First-principles data

Task: estimate the GGA-PBEsol result for a single Cu adatom on the Ru(0001) surface whose outermost layer is one-quarter Ti (remark: not checked against measurements; the added element's arrangement is assumed).
Answer: minimum activation energy for surface diffusion by hopping 0.424 eV

Q: What does r²SCAN+rVV10 give for a single Cu adatom on Mo(110) (remark: this method missed its lab check on barriers)?
A: The minimum activation energy for surface diffusion by hopping is 0.264 eV.

Task: estimate the GGA-PBEsol result for a H adatom on Cu(100) (remark: the same calculation in r2SCAN+rVV10 missed its lab check on barriers).
Answer: minimum activation energy for surface diffusion by hopping 0.170 eV

Task: estimate the r²SCAN+rVV10 result for one Ru adatom on 0.25 ML O/Co(0001) (remark: not checked against measurements; functionals disagree on its spin; the added element's arrangement is assumed).
Answer: minimum activation energy for surface diffusion by hopping 0.402 eV